Calculated properties

Task: estimate the r2SCAN+U result for monoclinic Y₅W₂O₁₂ (space group #12) (remark: the magnetic order is undecided).
Answer: max. atomic moment 0.18 μB, Js 0.05 T and lowest energy among non-FM spin configurations, referenced to FM 0.0 meV per magnetic atom